First-principles data

Q: What does r2SCAN give for the (02-21) face of InTa4Se8 (R3m) (remark: may be polar)?
A: The surface energy γ is 0.54 J m-2.

Task: estimate the optB86b-vdW result for Tl2SrTe2 (R-3m).
Answer: volume per atom 36.4 Å³ per atom